DFT results

KI5O13 in C2 by G₀W₀@r²SCAN (with r²SCAN's spin-orbit coupling added) => computed Eg^dir (G0W0+SOC) 4.71 eV, computed minimum direct gap minus fundamental gap from G0W0 with spin-orbit coupling 0.15 eV
PaBeC in Cmcm by r2SCAN => crystal density 9.65 g/cm^3, formation energy with respect to competing phases 47 meV atom⁻¹, cohesion energy 6.30 eV per atom, total DOS at the Fermi energy 0.61 per eV per atom
BaRhPd in No. 74 by r2SCAN => V/N 20.8 Å³ per atom
Lu2Si2O7 in Fd-3m by r²SCAN, of the electrons alone, at long wavelengths => index of refraction 1.954, linear birefringence 0.000; vs experiment: Lu2Si2O7 (C2/m): refractive index 1.74 (Ce-doped)